r²SCAN+rVV10 run on Rb8In27Sb19 (space group C2) finished: formation energy = -0.30 eV per atom
r2SCAN run on Ta3NbC4 (space group Pm-3m) finished: formation energy = -0.68 eV per atom
r²SCANh run on MgNiO₂ (space group R3̄m) finished: formation energy = -2.24 eV per atom
HSE06 run on LaAcAl₂O₆ (space group Fm3̄m) finished: formation energy = -3.42 eV per atom